crystal	symmetry	functional	result	experimental value
chromium ruthenium oxide CrRuO₄	I4₁md	r2SCAN+U	density 5.86 g/cm³; states at Fermi level 0.066 per eV per atom	-
selenium dioxide	P1̄	r2SCAN+D4	density 4.06 g/cm³; energy above competing phases 88 meV/atom	Se2O4 (downeyite, P42/mbc): density = 4.161 g/cm³ (X-ray)